Simulation summary

When ZnGaAsS (R3m, no. 160) is calculated with r2SCAN meta-GGA, the B<sub>0</sub> is 74 GPa. When Ca<sub>3</sub>InN (Pm-3m, no. 221) is calculated with r2SCAN meta-GGA, the E<sub>form</sub> is -0.78 eV atom⁻¹. When Ca<sub>4</sub>MnO<sub>5</sub> (C2/m, no. 12) is calculated with r2SCAN+U, with PBEsol+U's ε∞, the ε(0) is 18.6. When Ag<sub>2</sub>Au<sub>3</sub>Zn<sub>3</sub> (Immm, no. 71) is calculated with r2SCAN meta-GGA, the B<sub>0</sub> is 126 GPa.